compound & space group & case & functional & remark & result \\
\hline
SrN6 & Fddd & (010) surface, 14.4 Å film & DFT-LDA & - & conduction band minimum below the vacuum level 2.6 eV \\
Cs2AuAs & Cmcm & - & HSE06 hybrid DFT & - & theoretical bandgap energy 1.5 eV \\
MnFe$_3$Se$_4$F$_4$ & P3m1 & - & TM & - & net spin moment 1.1 μ_B/atom \\
Ba$_2$ZrSnO$_6$ & Fm$\bar{3}$m & phosphorus atom occupying an oxygen lattice site (PO), on 1 of 24 sublattice sites & r2SCAN+D3(BJ) & - & substitutional energy 8.1 eV \\
silicon monoselenide (SiSe) & Cmc2$_1$ & two-dimensional structure, 2-layer stack & r2SCAN+D4 & - & valence band maximum below the vacuum level 4.9 eV \\
BaSrY2O5 & Cm & - & MACE-MPA-0 (machine-learned potential) & - & cell volume per atom 17 A^3/atom \\
strontium metavanadate (SrV$_2$O$_6$) & C2/c & (001)-oriented surface, 8.4 Å thick film & HSE06 hybrid DFT & - & valence band maximum below the vacuum level 7.7 eV \\
FeRh$_2$Al$_3$ & P4/mmm & (101)-oriented surface, 8.3 Å thick film & DFT-LDA & doubtful: it includes the strain energy of another functional's geometry & surface formation energy 3.0 J m-2 \\
SrMg$_3$La$_2$ & P4/mmm & (101)-oriented surface, 15.1 Å thick film & r2SCAN meta-GGA & - & surface formation energy 0.8 J m-2 \\
NbPt$_9$Zn$_2$ & P4/mmm & - & GGA-PBEsol & - & electronic DOS in a window of about ±0.4 eV centered on the Fermi energy 0.597 states/eV per atom \\
CaZnSi & P6$_3$/mmc & neutral zinc vacancy (VZn), 24-atom supercell & HSEsol & - & electronic DOS in a window of about ±0.4 eV centered on the Fermi energy 0.169 states/eV per atom \\
Zn$_2$GaPN$_4$ & I$\bar{4}$ & (100)-oriented surface, 8.9 Å thick film & r2SCAN meta-GGA & - & valence band maximum below the vacuum level 6.3 eV \\